With r2SCAN, we obtain for FeIr2 (space group Immm) a magnetic moment per atom of 0.87 μ_B/atom.